Simulation summary

With MACE-MPA-0 (machine-learned potential), we obtain for YGaO3 (R-3) (R-3 order with 71% unlike pairs) a ΔE relative to the R32 ordered structure (71% unlike pairs) of -36.06 meV atom⁻¹.